According to PET-MAD-S 1.6 (machine-learned potential), InRb2Br5 [P4/mmm] has an elastic constant C11 of 26.54 GPa, an elastic constant C12 of 2.39 GPa, an elastic constant C13 of 4.56 GPa, an elastic constant C33 of 46.20 GPa, an elastic constant C44 of -0.56 GPa and a highest zone-centre vibration of the computed cell of 196.1 cm⁻¹.
At the DFT-PBEsol level, a neutral Ta antisite on the Nb site (site 2 of 2) in NbTaVC3 [P3m1] (48-atom cell, from the pure elements) shows a defect formation energy of -0.13 eV.
At the WC level, A15 PtMo3 shows a density of states within about 0.4 eV of the Fermi level of 1.014 states/eV per atom.
According to r2SCAN+rVV10, Cu3Au2Pt2 [P-1] has a density of states within about 0.4 eV of the Fermi level of 0.407 states/eV per atom.
At the DFT (LDA) level, In2CoZr6 [P-62m] shows a density of states within about 0.4 eV of the Fermi level of 1.165 states/eV per atom.
According to DFT-r2SCAN, Pd8WMoV2 [I4/mmm] has a density of states within about 0.4 eV of the Fermi level of 0.836 states/eV per atom and an energy of mixing from VWPd4 and VMoPd4 in the P4/mmm structure of -1.461 meV/atom.
At the HISS+SOC level, BiCuSF2(110) [Cmcm] (14.7 Å film) shows an ionization energy of 6.94 eV.
At the r2SCAN+SOC level, a neutral Ta antisite on the W site in TiWTa2C4 [Cmmm] (32-atom cell, from the pure elements) (remark: doubtful: it includes the strain energy of another functional's geometry) shows a defect formation energy of -1.79 eV.
At the mBEEF level, Zn2Pd8Pt(100) [C2/m] (13.4 Å film) (remark: doubtful: it includes the strain energy of another functional's geometry) shows a surface energy of 1.61 J/m2.
According to HSE12, ZnCd4Se2Te3(11-20) [R3m] (8.8 Å film) has an electron affinity of 3.67 eV.
At the DFT-HSE06 level, the (100) surface of ScRuPtSn [I-4m2] (4.3 Å film) shows a density of states within about 0.2 eV of the Fermi level of 0.232 states/eV per atom.
According to DFT-r2SCAN, the (010) surface of CuIn3 [P21/m] (15.8 Å film) has a mean distance to the nearest neighbour of 2.738 Å, a distance between the film's outermost nuclei of 15.02 Å and a shortest distance between two atoms of 2.694 Å.